First-principles data

[HSE06 hybrid DFT] C occupying one Si site near the interface between (11̄00)-oriented 4H-SiC and its SiO₂ overlayer, 1.3 Å into 4H-SiC from interface 2, site bonded to 3 C + 1 O (remark: one site in one model; this method missed its lab check): A_iso(C1̄3) at the site of maximum spin density, q = +1 = 79.7 MHz